First-principles data

compound  space group  method  result
BP incorporating 40% BAs and 10^17.15 beryllium atoms per cm³, grown at 900 °C with anion share 0 under a hydrogen pressure of 10^−3 bar and subsequently heat-treated at 575 °C  -  VASP (PBEsol)  log10 of the hole concentration in cm⁻³ 17.09; acceptor level measured from the valence-band edge 0.0608 eV; chemical-potential supersaturation -0.709 eV
NbOsP  Pnma  r2SCAN meta-GGA  heat of formation -0.71 eV atom⁻¹